compound, space group, case, method, longest distance from Sb to its first shell of neighbours [Å], mean transverse strain [%]
AsCo₂S₂Sb, P2₁, +1% [001] uniaxial strain, HSE, 2.483, -0.114
Ir2SbAsSe2, P21, -2.25% uniaxial strain along [001], r²SCAN, 2.576, 0.436